{"compound": "29.1Nb2O5–28.3La2O3–42.5HfO2 glass (mol%)", "method": "r2SCAN+rVV10", "remark": "a learned potential made the glass; this method failed its lab check; its conductivities tend to be low", "Allen-Feldman thermal conductivity (100 K) [W/(m K)]": 0.390, "Allen-Feldman thermal conductivity (150 K) [W/(m K)]": 0.525, "Allen-Feldman thermal conductivity (200 K) [W/(m K)]": 0.624, "Allen-Feldman thermal conductivity (250 K) [W/(m K)]": 0.695, "Allen-Feldman thermal conductivity (400 K) [W/(m K)]": 0.810, "Allen-Feldman thermal conductivity (500 K) [W/(m K)]": 0.846}